Formula, Space group, Case, Functional, Remark, Result, experiment
RuZn3, -, "(100) surface slab, about 7 Å thick, with Li for the outermost Zn", hybrid DFT (HSE06), doubtful, vacuum work function 3.20 eV, -
Cd6ZnS4Se3, "R3m, no. 160", "P-on-S substitution (P(S)) (site 3 of 4), 1 in 12", MACE-MPA-0 (machine-learned potential), -, substitution energy E_sub 1.32 eV, -
Ag5Cu2, "C2/m, no. 12", "neutral Ag antisite on the Cu site (Ag(Cu)), 35-atom cell, Cu-rich", GAM, doubtful: it includes the strain energy of another functional's geometry, formation enthalpy 0.28 eV, -
CdS, R3m, "(11-20) surface, 10.3 Å film", DFT (LDA), -, E_vac − E_VBM 6.08 eV, CdS (phase not stated): ionisation energy = 7.26 eV (photothreshold)
WTi2C2Si, "P6_3/mmc, no. 194", -, r2SCAN+SOC, -, electronic density of states near the Fermi level (within about 0.4 eV) 0.440 states/eV per atom, -
FePd3Cu, "Cmcm, no. 63", "(100) face, 3.9 Å film", DFT-PBEsol, -, magnetic moment per atom 0.87 μ_B/atom, -
Ti4CO, "I4_1md, no. 109", "(110) face, 7.4 Å film", hybrid DFT (HSE06), -, calculated energy gap 0.00 eV, -
chromium monosilicide, "P4/nmm, no. 129", "(001) face, 10.3 Å film", DFT (r2SCAN), -, magnetic moment per atom 0.70 μ_B/atom, -